- Nb6InS8 (P3), neutral S-on-Nb antisite (site 1 of 2), 30-atom cell, from the pure elements: MACE-MPA-0 (machine-learned potential) defect formation enthalpy ΔHf 2.8 eV
- HfMo2Ga2 (P4/mbm): PBEsol bulk modulus K 189 GPa
- TaCoTe2 (P21/c), sheet, 2 layers: BEEF-vdW electronic DOS in a window of about ±0.2 eV centered on the Fermi energy 0.563 states/eV per atom
- Fe₂BaP₂O₈ (R3̄), Sb-for-P substitution, substitution level 1/8: r2SCAN+rVV10 M_tot per cell 32 μB, largest local magnetic moment (spin contribution) 3.596 μB